Crystal  Space group  Theory  Shear elastic modulus [GPa]  Modulus of elasticity [GPa]
In₂AgAsTe₂  I4̄m2  r2SCAN+rVV10  17  45
PtOs₃SrSb₁₂  R3̄  DFT (r2SCAN)  68  169
ZrHfMgN₃  C2/m  DFT (r2SCAN)  161  391
Pd₄W₅Se  P4/mmm  DFT (r2SCAN)  82  220
CdHgSbP₃  P4₁  DFT (r2SCAN)  23  60
CoTiLiSi  F4̄3m  DFT (r2SCAN)  116  280
V₂ZrCrO₆  R3  DFT (r2SCAN)  89  233
GeSbAsTe  R3m  r2SCAN+rVV10  21  52
NiGeO₃  Pnma  r2SCAN+U  74  190
TaMo4N3  P-6m2  DFT (r2SCAN)  93  254
V₂CaO₄  C222₁  r2SCAN+U  105  265
AlScF₆  P312  DFT (r2SCAN)  50  121